{"formula": "Y2Co2GeSiC", "sg": "Cm", "xc": "DFT (r2SCAN)", "band centre from the Fermi level (filled shells, Ge 4p) [eV]": -3.29, "electrons per atom (filled shells, Si 3p)": 3.0, "band centre from the Fermi level (filled shells, Si 3p) [eV]": -3.35, "electrons per atom (filled shells, C 2p)": 3.2, "band centre from the Fermi level (filled shells, C 2p) [eV]": -4.21}
{"formula": "La4Bi2SbP", "sg": "P2/m", "xc": "r²SCAN+rVV10", "band centre from the Fermi level (filled shells, Bi 6p) [eV]": -1.49, "electrons per atom (filled shells, Sb 5s)": 1.5, "band centre from the Fermi level (filled shells, Sb 5s) [eV]": -8.62, "electrons per atom (filled shells, Sb 5p)": 3.7, "band centre from the Fermi level (filled shells, Sb 5p) [eV]": -1.82, "electrons per atom (filled shells, P 3p)": 3.9}